Computed values

HISS gives tetragonal CsRbBr₂F₂ [I4mm, No. 107] a calculated smallest direct gap of 4.555 eV. optPBE-vdW gives a sheet of HfSn2S3Se3 [R3] (1 layer) a calculated smallest direct gap of 0.990 eV. hybrid DFT (HSE06) gives a film with its surfaces parallel to the (100) planes of SrB₂C₂ (thickness ≈ 8 Å, indexed as {110} in the underlying tetragonal cell) a calculated smallest direct gap of 2.131 eV. hybrid DFT (HSE06) gives orthorhombic Ge₃Si [Pmc2₁, No. 26] a calculated smallest direct gap of 0.765 eV. r2SCAN+rVV10 predicts that In2S3 [Imm2] has a calculated smallest direct gap of 1.328 eV. In the lab, In2S3 (β, I41/amd) shows a smallest direct gap of 2.03 eV (300 K, optical). HISS+SOC predicts that an isolated sheet of orthorhombic silicon monotelluride [Cmc2₁, No. 36] (N = 2 layers) has a calculated smallest direct gap of 1.376 eV. r2SCAN+D3(BJ) predicts that a (112̄0) slab of trigonal In₄NP₃ [P3m1, No. 156] (film 10.0 angstroms in thickness) has a calculated smallest direct gap of 0.882 eV. rVV10 gives an isolated sheet of orthorhombic tin monosulfide [Cmc2₁, No. 36] (N = 2 layers) a calculated smallest direct gap of 1.281 eV. In experiments on bulk SnS (orthorhombic, Pnma), the smallest direct gap is 1.3 eV. N12-SX predicts that a (112̄0) slab of rhombohedral HgGaSbTe [R3m, No. 160] (film 8.9 angstroms in thickness) has a calculated smallest direct gap of 1.484 eV. hybrid DFT (HSE06) gives a (110) slab of tetragonal Li₂BrI [I4̄2d, No. 122] (film 4.3 angstroms in thickness) a calculated smallest direct gap of 5.917 eV. PBE0@PBE predicts that a (001) slab of chlorargyrite (silver chloride) (film 10.9 angstroms in thickness) has a calculated smallest direct gap of 4.563 eV. In the lab, bulk AgCl (Fm-3m) shows a smallest direct gap of 5.15 eV (single crystal, direct transition at zone centre). HLE17 gives an isolated sheet of rhombohedral SrMgBiI [R3̄m, No. 166] (N = 2 layers) a calculated smallest direct gap of 1.720 eV.